Ge2 Na1 Pd3 (Imma), cadmium atom occupying a palladium lattice site (CdPd) (site 2 of 2), 1 out of 18
functional: MACE-MPA-0 (machine-learned potential)
substitutional energy: 1.25 eV

MgMoN2 (P63/mmc), Lu substituting for Mo, 1 in 8
functional: HSE06
remark: doubtful
total spin magnetic moment of the cell: 0.778 μB
largest on-site spin moment: 0.180 μB

Rb4Au2O (P-1), K substituting for Rb (16-fold site), 1 in 20
functional: HISS
calculated largest gap near EF: 1.546 eV
calculated electronic gap between occupied and empty levels: 1.546 eV

Co4 Fe5 Ge1 (C2/m)
functional: PBEsol
formation energy from the elements: -0.09 eV/atom